Task: estimate the r2SCAN+D3(BJ) result for monoclinic BiSbSe2Cl2 (space group Pm).
Answer: bulk elastic modulus 20 GPa

Q: What does MACE-MPA-0 (machine-learned potential) give for tetragonal Pd3Te (space group I-4)?
A: The bulk elastic modulus is 122 GPa.

Q: What does DFT (PBEsol) give for tetragonal ZnCuHf4 (space group P4/mmm)?
A: The bulk elastic modulus is 125 GPa.

Q: What does MACE-MPA-0 (machine-learned potential) give for rhombohedral Al5Ni2Rh2Ir (space group R3m)?
A: The bulk elastic modulus is 194 GPa.